## melt-quenched amorphous In-Ga-Ge-O (cation ratio In:Ga:Ge = 53:37:10)
r2SCAN+rVV10 results
remark: a learned potential made the glass
density: 6.109 g/cm³
Young's modulus: 108 GPa
mean coordination of the cations: 5.14
mean bond length: 2.041 Å
formation energy: -1.86 eV/atom

## amorphous La51Nb49 oxide
r2SCAN+rVV10 results
remark: a learned potential made the glass
density: 5.559 g/cm³
Young's modulus: 75.4 GPa
mean coordination of the cations: 6.59
mean bond length: 2.279 Å
formation energy: -3.37 eV/atom

## amorphous Co41B24Zr20Fe15
r2SCAN meta-GGA results
remark: a learned potential made the glass
density: 7.478 g/cm³
mean coordination: 11.7
mean bond length: 2.537 Å
formation energy: -0.166 eV/atom

## melt-quenched amorphous arsenic-antimony-phosphorus-selenium (50 at.% As, 5 at.% Sb, 7 at.% P and 38 at.% Se)
r2SCAN+rVV10 results
remark: a learned potential made the glass
density: 4.541 g/cm³
Young's modulus: 19.1 GPa
mean coordination: 2.64
mean bond length: 2.458 Å
formation energy: 0.0230 eV/atom

## melt-quenched amorphous gallium-germanium-selenium (29 at.% Ga, 38 at.% Ge and 33 at.% Se)
r2SCAN+rVV10 results
remark: a learned potential made the glass
density: 5.047 g/cm³
Young's modulus: 63.9 GPa
mean coordination: 3.61
mean bond length: 2.472 Å
formation energy: -0.224 eV/atom

## melt-quenched amorphous Si₃₈.₇O₂₈.₈N₃₂.₅
r2SCAN+rVV10 results
remark: a learned potential made the glass
density: 2.767 g/cm³
Young's modulus: 173 GPa
mean coordination of the cations: 4.00
mean bond length: 1.697 Å
formation energy: -1.85 eV/atom

## melt-quenched amorphous germanium-silicon-tellurium-selenium (15 at.% Ge, 30 at.% Si, 39 at.% Te and 16 at.% Se)
r2SCAN+rVV10 results
remark: a learned potential made the glass
density: 4.315 g/cm³
Young's modulus: 24.0 GPa
mean coordination: 2.89
mean bond length: 2.494 Å
formation energy: -0.0444 eV/atom

## melt-quenched amorphous Hf-Al-Zr-O (cation ratio Hf:Al:Zr = 39:32:29)
r2SCAN+rVV10 results
remark: a learned potential made the glass
density: 6.630 g/cm³
Young's modulus: 141 GPa
mean coordination of the cations: 5.87
mean bond length: 2.042 Å
formation energy: -3.55 eV/atom

## amorphous Ge50Sb6Te44
r2SCAN+rVV10 results
remark: a learned potential made the glass
density: 5.469 g/cm³
Young's modulus: 30.7 GPa
mean coordination: 3.10
mean bond length: 2.667 Å
formation energy: 0.0818 eV/atom

## melt-quenched amorphous germanium-arsenic-sulfur (19 at.% Ge, 35 at.% As and 46 at.% S)
a learned potential results
density: 3.309 g/cm³
number density: 36.39 atoms/nm³
mean coordination: 2.728

## melt-quenched amorphous germanium-antimony-selenium (25 at.% Ge, 18 at.% Sb and 57 at.% Se)
r2SCAN+rVV10 results
remark: a learned potential made the glass
density: 4.840 g/cm³
Young's modulus: 21.3 GPa
mean coordination: 2.71
mean bond length: 2.510 Å
formation energy: -0.166 eV/atom

## melt-quenched amorphous (B₀.₅₅Al₀.₄₅)₂O₃
r2SCAN+rVV10 results
remark: a learned potential made the glass
density: 2.451 g/cm³
Young's modulus: 79.8 GPa
mean coordination of the cations: 3.74
mean bond length: 1.615 Å
formation energy: -2.81 eV/atom

## amorphous Sn46Al32In22 oxide
r2SCAN+rVV10 results
remark: a learned potential made the glass
density: 5.806 g/cm³
Young's modulus: 135 GPa
mean coordination of the cations: 5.51
mean bond length: 2.022 Å
formation energy: -2.18 eV/atom

## melt-quenched amorphous arsenic-tellurium-selenium (19 at.% As, 48.6 at.% Te and 32.4 at.% Se)
a learned potential results
density: 5.066 g/cm³
number density: 29.96 atoms/nm³
mean coordination: 2.304

## melt-quenched amorphous Ge-Ba-Nb-O (cation ratio Ge:Ba:Nb = 71:17:12)
r2SCAN+rVV10 results
remark: a learned potential made the glass
density: 4.422 g/cm³
Young's modulus: 51.8 GPa
mean coordination of the cations: 4.99
mean bond length: 2.082 Å
formation energy: -2.13 eV/atom

## amorphous Si55Ca18Mg18Al9 oxynitride with 52% N
r2SCAN+rVV10 results
remark: a learned potential made the glass
density: 2.948 g/cm³
Young's modulus: 147 GPa
mean coordination of the cations: 4.58
mean bond length: 1.977 Å
formation energy: -2.10 eV/atom